compound  case  theory  remark  equivalent sphere diameter above which it is more stable than the rutile (P42/mnm) phase (at that phase's density) [nm]
Wulff-shaped particle of brookite (Pbca) TiO2  with water at a chemical potential of -1.5 eV from a free molecule's energy at 0 K, from bulk and surface energies alone  LDA on r2SCAN+rVV10 geometries  the same calculation in r2SCAN+rVV10 missed its lab check; probably wrong, as the bulk phases come out in the wrong order  4.4